DFT results

clean (110) surface of RuAl, surface Ru atom (bonded to 6 Al and 4 Ru, and to O and C of the adsorbate; 0.1 Å above the adsorbate-free surface's top heavy atom; one of 3 alike) beside intact adsorbed tricarbonyl(1,3-cyclohexadiene)ruthenium, θ = 1.00 nm⁻² / r²SCAN+rVV10 / Ru-Al bond length (min): 2.57 angstrom / longest Ru–Al bond: 2.66 angstrom / lower end of the Ru–Ru bond-length range: 2.92 angstrom / longest Ru–Ru bond length: 3.04 angstrom / length of the Ru-O bond to the adsorbed species: 2.19 angstrom / length of the Ru-C bond to the adsorbed species: 2.20 angstrom